First-principles data

When CuPb4S4Se4 (R3m) is calculated with DFT (LDA), the density of states within about 0.4 eV of the Fermi energy is 0.576 states/eV per atom.
When L12 NiPt3 (Pm-3m) is calculated with DFT-PBE, the density of states within about 0.4 eV of the Fermi energy is 1.450 states/eV per atom and the largest local magnetic moment (spin contribution) is 0.898 μ_B.
We ran WC on Ru2CoPdSi8 (R3m) (at 3 GPa) and found that its density of states within about 0.4 eV of the Fermi energy is 0.355 states/eV per atom.
When Mo3ReS8 (Pmm2) (-1% biaxial strain in the (010) plane) is calculated with DFT-r2SCAN, the density of states within about 0.4 eV of the Fermi energy is 0.222 states/eV per atom.
When PbV5Ge6 (P3m1) is calculated with DFT-PBE (remark: doubtful: the cell's symmetry or starting geometry may have kept it from a lower structure), the density of states within about 0.4 eV of the Fermi energy is 0.955 states/eV per atom, the spin polarization around the Fermi energy is 31.29 % and the largest local magnetic moment (spin contribution) is 1.521 μ_B.
We ran BLYP on CrMo7N8 (P3m1) (+1.2% biaxial strain in the (0001) plane) (remark: doubtful: the average over energy may be far from the value at the Fermi level itself, and can even change the other way) and found that its density of states within about 0.4 eV of the Fermi energy is 0.456 states/eV per atom.
We ran DFT-PBEsol on HfMo2O8Ti (P2/m) (+1.5% uniaxial strain along [001]) and found that its density of states within about 0.4 eV of the Fermi energy is 0.451 states/eV per atom, its spin polarization around the Fermi energy is 72.96 %, its largest local magnetic moment (spin contribution) is 0.953 μ_B, its strain energy is 1.079 meV per atom and its uniaxial stress (tension positive) is 1.844 GPa.
When FeSe (iron(II) selenide) (P6_3/mmc) (no spin) is calculated with DFT-PBEsol, the density of states within about 0.4 eV of the Fermi energy is 1.143 states/eV per atom and the energy difference E − E(FM start) is 36.31 meV per Fe atom.
We ran LAK on In6N5P (P3m1) (-1.6% biaxial strain in the (0001) plane) and found that its density of states within about 0.4 eV of the Fermi energy is 0.052 states/eV per atom.
When Ru2PtAg (P3m1) (+1.5% biaxial strain in the (0001) plane) is calculated with WC, the density of states within about 0.4 eV of the Fermi energy is 0.732 states/eV per atom.
When C2O8PbSi (P3m1) is calculated with DFT-PBEsol (remark: doubtful), the density of states within about 0.4 eV of the Fermi energy is 0.548 states/eV per atom.
We ran DFT-r2SCAN on RuSiTa (Ima2) (+2% biaxial strain in the (001) plane) and found that its density of states within about 0.4 eV of the Fermi energy is 0.655 states/eV per atom, its strain energy is 13.29 meV per atom and its average in-plane normal stress (+ tensile, − compressive) is 7.195 GPa.
We ran WC on NaFeO2 (sodium ferrite) (R-3m) (no spin) (remark: doubtful) and found that its density of states within about 0.4 eV of the Fermi energy is 0.958 states/eV per atom.
We ran DFT-PBEsol on InPtSn (P4/mmm) and found that its density of states within about 0.4 eV of the Fermi energy is 0.338 states/eV per atom and its E − E(Pmmn ordering) is 7.639 meV per atom.
We ran AM05 on NbSiC2 (P3m1) (+1.5% uniaxial strain along [1-100]) and found that its density of states within about 0.4 eV of the Fermi energy is 0.407 states/eV per atom.
When Au9HgSn2 (C2) is calculated with WC, the density of states within about 0.4 eV of the Fermi energy is 0.293 states/eV per atom.